Calculations on Li2O4TiZn (space group #82) with DFT-r2SCAN yield a volume of 11.2 Å³/atom.
Calculations on ordered Na0.5Li1.5AuIn (space group #115) (wavelength: 633, thickness: 10) with DFT-PBEsol yield a least plasma energy over polarisations of 6.40 eV, a width of the clear window above the lowest plasmon of 0.00 eV, a reflectance at 633 nm of 86 %, a plasmonic quality −ε1/ε2 at 633 nm of 3.51, a lightness L* of 90 and a redness a* of -10.
Calculations on BiHgIO2 (space group #99) with rev-vdW-DF2 yield a net moment of 0.00 μB/atom.
With DFT-r2SCAN, we obtain for Ba7Ho2Ti7O24 (space group R3) (remark: without LO-TO splitting) a top optical phonon of 805 cm-1.